CH3CH(CH3)NCCH3* → CH3C(CH3)NCCH3* + H* on Al/Cu-terminated θ-CuAl2(101); r²SCAN+rVV10//rev-vdW-DF2 (remark: the same calculation in rev-vdW-DF2 missed its lab check); Ea from the adsorbed reactant 1.49 eV
reaction HCOOH* → HCO* + OH* on Ru(10-15) precovered with 2.4 Me-amd per nm², 1.69 nm² cell, Me-amd: N,N'-dimethylacetamidinate; RPBE//rev-vdW-DF2 (remark: the reactant is unbound in this method, so this means little); Ea from the adsorbed reactant 0.71 eV
the reaction Sc(N(CH3)2)3* → Sc(CH3NCH2)(N(CH3)2)2* + H* on Al/Sc-terminated Al3Sc(111) precovered with 6.9 CH3 per nm², 2.03 nm² cell; r²SCAN+rVV10//rev-vdW-DF2 (remark: the same calculation in rev-vdW-DF2 missed its lab check on clean surfaces' barriers); Ea from the adsorbed reactant 1.39 eV; transition-state energy referenced to the vapour-phase reactant 0.09 eV
H loss from SiH2OCH3* to give SiHOCH3* and H* on the Si-terminated (210) facet of HfSi (axis convention b < c < a); RPBE//rev-vdW-DF2; Ea from the adsorbed reactant 0.30 eV
SiH2I2(ads) → SiH2I(ads) + I(ads) on Si-terminated Mo3Si(110), CO-precovered at 3.0 nm⁻², supercell area of 1.35 nm²; optB88-vdW//rev-vdW-DF2 (remark: the same calculation in rev-vdW-DF2 missed its lab check on clean surfaces' barriers; it may split as it lands); Ea from the adsorbed reactant 0.18 eV
the reaction Ni(CH3CH(CH2)CH3)Cl* → NiCl* + CH3CH(CH2)CH3* on Al-terminated NiAl(100); optB88-vdW//rev-vdW-DF2 (remark: the same calculation in rev-vdW-DF2 missed its lab check; the saddle has no imaginary mode on a rigid slab); Ea from the adsorbed reactant 0.44 eV
reaction Si2Cl6* → SiCl2SiCl3* + Cl* on Si-terminated PtSi(011) (axes b < a < c) precovered with 5.7 Cl per nm², supercell area of 1.58 nm²; optB88-vdW//rev-vdW-DF2 (remark: the same calculation in rev-vdW-DF2 missed its lab check on clean surfaces' barriers; the surface itself rearranges; DFT didn't follow the whole path); Ea from the adsorbed reactant 2.10 eV; transition-state energy referenced to the vapour-phase reactant 1.61 eV
reaction Ni(dmap)2* → Ni(CH3N(CH3)CH2C(CH3)O)(dmap)* + H* on Ni/Si-terminated NiSi(111), dmap: 1-dimethylamino-2-propoxide; rev-vdW-DF2 (remark: this method missed its lab check); Ea from the adsorbed reactant 1.87 eV; transition-state energy referenced to the vapour-phase reactant -2.84 eV